- ScFeNiAl (F-43m): r2SCAN magnetic moment 0.00 μB/atom
- PdAu₂Ga₆ (Immm): r2SCAN spectral width of the indefinite-permittivity range 0.00 eV, average interband ε₂ between 800 and 2500 nm 29